Calculated properties

According to DFT-PBE, CuS2 (Pnnm) has a lattice parameter along the a axis of 4.719 Å, a length of lattice vector b of 5.860 Å, a lattice parameter c of 3.628 Å, a mass density of 4.226 g cm⁻³, an average distance from each atom to its closest neighbor of 2.176 Å and a shortest S–X distance (X in the first shell) of 2.034 Å. When CuS2 (pyrite type, Pa-3) is measured, the density is 4.24 g/cm³.
At the DFT-r2SCAN level, Ga2Al2PAs3 (P-4m2) (biaxially strained by -0.5% in the (001) plane) shows a lattice parameter along the a axis of 3.959 Å, a lattice parameter c of 11.27 Å, a mass density of 4.221 g cm⁻³, an average distance from each atom to its closest neighbor of 2.423 Å, a shortest Al–X distance (X in the first shell) of 2.392 Å and a distance from aluminum to the furthest atom in its first coordination sphere of 2.442 Å.